Computed values

When hexagonal Zr6MnBi2 (P-62m, #189) is calculated with r2SCAN, the mass density is 8.30 g cm⁻³, the energy relative to competing phases is -25 meV per atom, the cohesive energy per atom is 5.00 eV per atom and the density of states at the Fermi energy is 0.55 per eV per atom.
When triclinic CrW7(P2O7)8 (P-1, #2) is calculated with r2SCAN+U, the mass density is 4.36 g cm⁻³ and the energy relative to competing phases is 4 meV per atom.
We ran r2SCAN on tetragonal Fe7PtN2 (P4/mmm, #123) and found that its mass density is 9.15 g cm⁻³, its energy relative to competing phases is 18 meV per atom, its cohesive energy per atom is 4.93 eV per atom and its density of states at the Fermi energy is 0.44 per eV per atom.
We ran r2SCAN on triclinic Ni5(PO4)4 (P-1, #2) and found that its mass density is 3.97 g cm⁻³, its energy relative to competing phases is 45 meV per atom and its cohesive energy per atom is 5.11 eV per atom.
We ran r2SCAN on orthorhombic Y12Co5Ga (Immm, #71) and found that its mass density is 5.40 g cm⁻³, its energy relative to competing phases is 8 meV per atom, its cohesive energy per atom is 4.37 eV per atom and its density of states at the Fermi energy is 0.63 per eV per atom.
We ran r2SCAN+rVV10 on tetragonal CsCd4As3 (P4/mmm, #123) and found that its mass density is 6.14 g cm⁻³, its energy relative to competing phases is -12 meV per atom and its cohesive energy per atom is 2.27 eV per atom.
We ran r2SCAN+U+rVV10 on monoclinic ScMoO2 (C2/c, #15) and found that its mass density is 5.18 g cm⁻³ and its energy relative to competing phases is 272 meV per atom.
When trigonal Zn2Fe(PO4)2 (P-3, #147) is calculated with r2SCAN+U, the mass density is 3.97 g cm⁻³ and the energy relative to competing phases is 5 meV per atom.
We ran r2SCAN on Ti12Ga3Ge (P-6m2) and found that its mass density is 5.52 g cm⁻³, its energy relative to competing phases is 11 meV per atom, its cohesive energy per atom is 4.66 eV per atom and its density of states at the Fermi energy is 0.36 per eV per atom.
We ran revTPSS on tetragonal DyCuAl3 (I4mm, #107) and found that its mass density is 5.75 g cm⁻³ and its density of states at the Fermi energy is 0.25 per eV per atom.
We ran PBEsol on tetragonal Hf3Ir5B2 (P4/mbm, #127) and found that its mass density is 17.75 g cm⁻³, its energy relative to competing phases is 87 meV per atom and its density of states at the Fermi energy is 0.31 per eV per atom.
When tetragonal CaCu2O4 (I41/a, #88) is calculated with r2SCAN+U, the mass density is 5.02 g cm⁻³ and the energy relative to competing phases is -81 meV per atom.
We ran r2SCAN on orthorhombic ZrFeAl (Imma, #74) and found that its mass density is 5.95 g cm⁻³, its energy relative to competing phases is 6 meV per atom, its cohesive energy per atom is 5.05 eV per atom and its density of states at the Fermi energy is 0.55 per eV per atom.
When cubic Gd3YO6 (Ia-3, #206) is calculated with r2SCAN+rVV10, the mass density is 7.08 g cm⁻³, the energy relative to competing phases is 0 meV per atom and the cohesive energy per atom is 7.24 eV per atom.
When orthorhombic Mg2CdS3 (Fdd2, #43) is calculated with r2SCAN, the mass density is 3.03 g cm⁻³, the energy relative to competing phases is 21 meV per atom and the cohesive energy per atom is 3.59 eV per atom.
When monoclinic Na2PdP2O7 (C2/c, #15) is calculated with r2SCAN+rVV10, the mass density is 3.60 g cm⁻³, the energy relative to competing phases is -7 meV per atom and the cohesive energy per atom is 4.95 eV per atom.